compound; case; functional; remark; result
bare Ru(0001) slab; "reaction Ta(NtBu)(NMe2)3 → C10H26N4Ta* + H* (by C-H scission; Ta(NtBu)(NMe2)3 = (tert-butylimido)tris(dimethylamido)tantalum), 1.01 nm² supercell"; r2SCAN+rVV10; not checked against measurements; energy change of reaction from isolated reactants to adsorbed products -4.68 eV
reaction Al(acac)(CH3)* → Al(CH3)* + acac* on Mo(321); acac: acetylacetonate; r2SCAN+rVV10//rev-vdW-DF2; this method puts whole depositions too far uphill; reaction energy with each species adsorbed separately -0.30 eV